Computed values

Formula & Symmetry & Theory & Remark & net spin moment [μ_B/atom] & experimental value \\
\hline
orthorhombic NH$_3$BH$_3$ & - & r2SCAN+rVV10 & - & 0.00 & - \\
V3O5 & P2/c & HSE06 & - & 0.12 & - \\
TiV2O5 & C2/c & r2SCAN & - & 0.50 & - \\
ZrCl$_2$ & #10 & r2SCAN+D4 & - & 0.00 & - \\
Ag4MgSnTe4 & P4mm & HSEsol & - & 0.00 & - \\
BaMo$_3$Te$_3$ & #176 & r2SCAN & - & 0.00 & - \\
MgZn2P2 & F-43m & HSEsol & - & 0.00 & - \\
NbMoO2F4 & P-1 & r2SCAN+U & - & 0.00 & - \\
K$_2$NaScCl$_6$ & #225 & r2SCAN+rVV10 & - & 0.00 & - \\
Sr$_3$I$_6$Br$_2$ & #12 & HSE06 & - & 0.00 & - \\
Mn$_3$Al$_2$B$_3$O$_{12}$ & #230 & r2SCAN+U & the magnetic order is undecided & 0.60 & - \\
UO$_2$ & #71 & r2SCAN & - & 0.00 & - \\
MnCoSb & #215 & r2SCAN & - & 1.64 & MnCoSb (Fm-3m superstructure of C1b): saturation moment per atom 1.27 μB (stoichiometric bulk sample) \\
ordered Cs$_{0.5}$Rb$_{0.5}$H & #123 & r2SCAN+rVV10 & - & 0.00 & - \\
ordered Sr$_{0.5}$Ca$_{0.5}$O$_3$ & #200 & PBE & - & 0.25 & - \\
Ca$_2$ScCSb & #123 & r2SCAN+rVV10 & - & 0.00 & - \\
Mn$_3$Rh & #51 & r2SCAN & - & 0.00 & - \\
LiFeO3 & Fddd & r2SCAN+U & - & 0.00 & - \\
LiRuO$_3$ & #161 & r2SCAN+rVV10 & - & 0.00 & - \\
ZrTa$_2$V$_6$ & #141 & r2SCAN & - & 0.00 & - \\
CaCdSi & P-62m & r2SCAN+rVV10 & - & 0.00 & - \\
YNiB$_2$ & #62 & r2SCAN & - & 0.00 & - \\
MnNi$_3$CuGa & #5 & r2SCAN & - & 0.86 & - \\
Cs$_3$AuSe$_2$ & #167 & PBEsol & - & 0.00 & - \\